Simulation summary

NaBaBO3 (No. 12), H_O (site 1 of 2), 1 in 24 by TM -> total spin moment m_s of the cell 1 μ_B, largest local spin magnetic moment μ_spin 0.132 μ_B
Ca3PdZn8 (C2/m), Cd substituting for Ca (16-fold site), 1 in 9 by rev-vdW-DF2 -> N(E) within ~0.4 eV of E_F 0.392 states/eV per atom
SrSn2Ge2, thin (11-20)-oriented layer, about 10 Å thick (on the ordered crystal's own axes), with In for the outermost Sn by PBEsol -> N(E) within ~0.2 eV of E_F 0.401 states/eV per atom
(11-20) CoNi3Cu2 surface (No. 156), 3.7 Å film by r2SCAN+rVV10 (remark: doubtful: it includes the strain energy of another functional's geometry) -> specific surface energy 2.56 J/m2
(100) wurtzite-derived Mg2SbN3 surface (No. 36), 5.1 Å film by HSE12 -> valence band maximum below the vacuum level 5.56 eV
D022 niobium trialuminide (No. 139), In_Nb, 11.1% In by HSE06 -> N(E) within ~0.4 eV of E_F 0.199 states/eV per atom
MgSiO3 post-perovskite (Cmcm), Sn substituting for Si, 1 in 12 by HSE06 -> lattice parameter a 2.712 Å, b lattice parameter 9.156 Å, cell length c 6.717 Å, average distance from the dopant site to its 6 nearest neighbors 2.009 Å, relative change in volume per atom 3.115 %
TaIr4Al5 (P4/mmm), (101) surface, 8.7 Å film by SCAN+rVV10 -> work function φ 4.32 eV
Mg3Zn2SSe4 (No. 5) by LDA -> formation energy -1.03 eV/atom
Ge3Si (No. 11), As_Ge (site 4 of 6), 1 in 24 by vdW-DF2 (remark: doubtful: it includes the strain energy of another functional's geometry) -> substitutional energy 0.41 eV
Ca3Ru4Ge4 (No. 217), Ga_Ge, 1 in 12 by r²SCAN -> lattice parameter a 7.564 Å, average distance from the dopant site to its 4 nearest neighbors 2.495 Å, relative change in volume per atom 0.183 %
Y2Sc3In3N8 (No. 115), C_N (next to 2 In, 2 Sc and 2 Y), 1 in 16 by r²SCAN -> lattice parameter a 4.698 Å, cell length c 9.292 Å, average distance from the dopant site to its 6 nearest neighbors 2.345 Å, relative change in volume per atom 0.688 %
ZrTaSe2Te2 (P-3m1), neutral Te interstitial, 24-atom cell by HSE06+D3(BJ) -> N(E) within ~0.4 eV of E_F 0.314 states/eV per atom
Ru2Al3 (No. 139), vanadium replacing Ru, 1 in 10 by r²SCAN -> N(E) within ~0.4 eV of E_F 0.273 states/eV per atom, near-E_F spin polarization 5.51 %, total spin moment m_s of the cell 1.516 μ_B, largest local spin magnetic moment μ_spin 1.394 μ_B
AsSeCl (No. 156) by r2SCAN+D3(BJ) -> formation energy -0.43 eV/atom
In2AsSb (No. 6), neutral Sb_In (site 3 of 6), 24-atom cell by r²SCAN -> average outward displacement of the defect's nearest neighbors 0.108 Å, maximum host-atom displacement Δr_max 0.154 Å
Ag3SO4F (No. 215) by HSE06 -> theoretical max. energy gap near E_F 2.620 eV, theoretical energy gap between occupied and unoccupied states 2.620 eV
dicobalt germanide, thin (100)-oriented layer, about 7 Å thick by PBEsol -> magnetic moment per atom 0.64 μB/atom
HfZrTi6Pd8In4Sb4 (No. 5) by HSE12 -> theoretical energy gap 0.81 eV
MgPtCuIn (F-43m), Pd substituting for Cu, 1 in 8 by MS-B86bl -> N(E) within ~0.4 eV of E_F 0.311 states/eV per atom
(11-20) MgY2GeO6 surface (No. 148), 5.4 Å film by HSE06 -> mean distance to the closest neighbouring atom 1.939 Å, film thickness t from the outermost nuclear positions 4.975 Å, shortest interatomic distance 1.788 Å
(100) Pt2Ni8Ga surface (No. 12), 12.3 Å film by HSEsol (remark: doubtful: it includes the strain energy of another functional's geometry) -> specific surface energy 2.13 J/m2
Mg3Cd2HgTe6 (Cm), neutral Te vacancy (site 3 of 6), 36-atom cell, from the pure elements by HSE06 -> energy of formation 2.16 eV
(001) BiAsS3 surface (No. 62), 6.5 Å film by HSE06 -> valence band maximum below the vacuum level 6.23 eV